Calculated properties

r2SCAN meta-GGA gives a KSbS₂(001) slab in C2/c (film 8.9 angstroms in thickness) an electron affinity of 3.2 eV.
DFT (PBEsol) predicts that NiTeSe in P3m1 has an energy of formation of -0.3 eV per atom.
PET-MAD-S 1.6 (machine-learned potential) predicts that ordered ScGa₀.₅Al₀.₅S₃ in Cm has an energy of formation of -1.5 eV per atom.
r2SCAN meta-GGA gives carbon-site sulfur (site 2 of 2) in Hf₄C₃N in R-3m (1 out of 12) a density of states within about 0.4 eV of the Fermi level of 0.194 states/eV per atom.
PBE+D3(BJ) gives portlandite CaH₂O₂ a hole mass (harmonic mean over directions) of 1.272 m_e.
DFT (PBEsol) predicts that a (110) film of In (about 10 Å thick, with Au for the outermost In) has a mean distance to the nearest neighbour of 2.731 Å, a height between the outermost atoms of 6.688 Å and a distance from a replaced site to the nearest atom of the rest of the film of 2.731 Å.
r2SCAN meta-GGA gives an ordered Sc₀.₈In₀.₂N(110) slab in I4/mmm (film 6.8 angstroms in thickness) an electron affinity of 2.6 eV.
PBE+D3(BJ) predicts that a two-dimensional structure of ordered W₀.₅Mo₀.₅SSe in Cm (1L nanosheet) has an electron affinity of 3.9 eV.
DFT (PBE) predicts that ScF3 in R-3c has an energy of formation of -4.0 eV per atom. Experiment gives ScF3 (Pm-3m) a formation enthalpy of -1629.2 kJ/mol (298 K).
DFT (PBEsol) predicts that a neutral O vacancy (4-fold site) in fergusonite YNbO4 in C2/c (24-atom cell, from the pure elements) has a defect formation energy of 5.8 eV.
DFT (PBEsol) predicts that an ordered In₀.₅Ga₀.₅S(100) slab in Pmn2₁ (film 3.8 angstroms in thickness) has a mean distance to the nearest neighbour of 2.386 Å, a distance between the film's outermost nuclei of 2.659 Å and a shortest distance between two atoms of 2.287 Å.
PBE+D3(BJ) predicts that InTe in P6₃/mmc has a lattice constant a of 4.299 Å, a lattice constant c of 17.50 Å, a density of 5.746 g/cm³, a mean distance to the nearest neighbour of 2.814 Å and a mean spacing of the layers of 8.752 Å. Experiment gives InTe (tetragonal, I4/mcm) a density of 6.29 g/cm³.
r2SCAN meta-GGA predicts that the neutral magnesium vacancy in S-phase MgCuAl₂ (calculated in a cell of 32 atoms) has a mean outward shift of the defect site's first shell of neighbours of -0.022 Å and a largest shift of a host atom of 0.066 Å.
RPBE+D3 predicts that an In₃P₂Sb(100) slab in Imm2 (film 8.6 angstroms in thickness) has an ionization potential of 4.9 eV.
DFT (PBE) predicts that In₅AlN₄AsP in Cm has a volume of 18 Å³ per atom.
DFT (PBEsol) gives a ZrGeO₄(100) slab in Cmmm (film 6.5 angstroms in thickness) an electron affinity of 6.2 eV.
DFT (PBEsol) predicts that an ordered Ga₀.₈Al₀.₂As(100) slab in Imm2 (film 4.0 angstroms in thickness) has a surface energy of 0.6 J/m².
rev-vdW-DF2 predicts that a sheet of 2H-MoTe2 in P63/mmc (3 layers) has a mean electron mass of 0.53 electron masses.
DFT (PBE) predicts that Zr3N2 in R-3c has a lattice constant a of 5.656 Å and a lattice constant c of 15.73 Å.
DFT (PBE) predicts that an InSb₃Se₂Te₄(010) slab in Cm (film 6.3 angstroms in thickness) has an ionization potential of 4.8 eV.
r2SCAN meta-GGA predicts that Fe₆PtSi in P4/mmm has a net moment of 2.0 μB per atom.
DFT (PBE) gives ordered Hf₀.₅Ti₀.₅GeSi in C2 a shortest distance between two atoms of 2.631 Å.
SevenNet-0 (machine-learned potential) predicts that the neutral nitrogen vacancy (site 3 of 3) in Ti₂TaN₃ in P-3m1 (relative to the pure elements, supercell of 48 atoms) has a defect formation energy of 1.9 eV.
DFT (PBEsol) predicts that the neutral magnesium vacancy (site 3 of 3) in ordered Mg₀.₇₅Cd₀.₁₂₅Zn₀.₁₂₅O in P4/mmm (calculated in a cell of 32 atoms) has a mean outward shift of the defect site's first shell of neighbours of 0.146 Å and a largest shift of a host atom of 0.163 Å.
TPSS predicts that ThTiB4 in Cmmm has a density of states within about 0.4 eV of the Fermi level of 0.323 states/eV per atom.
DFT (PBEsol) gives a neutral hafnium antisite on the zirconium site in ordered Hf₀.₂₅Ti₀.₂₅Zr₀.₅O₂ in I-42m (relative to the pure elements, supercell of 48 atoms) a defect formation energy of -0.1 eV.
DFT (PBEsol) gives a neutral selenium antisite on the sulfur site (site 3 of 3) in Pb₃S₂Se in P-1 (relative to the pure elements, supercell of 36 atoms) a defect formation energy of 0.1 eV.
DFT (PBEsol) predicts that a Zr₄CN₃(010) slab in C2/m (film 6.5 angstroms in thickness) has a work function of 3.2 eV.
rev-vdW-DF2 predicts that HfSn3Zr4S16 in C2/m has an energy of mixing from HfZrS4 and SnZrS4 in the P2/m structure of 8.570 meV/atom.
LAK gives a two-dimensional structure of GeSb₂Se₄ in R3m (1L nanosheet) (remark: doubtful: it includes the strain energy of another functional's geometry) an energy of formation of -0.1 eV per atom.
optB88-vdW predicts that Mo3B in Cmcm has a density of states within about 0.4 eV of the Fermi level of 0.668 states/eV per atom.
DFT (PBEsol) gives a two-dimensional structure of Na₂ReI₄Br₂ a net moment of 0.3 μB per atom.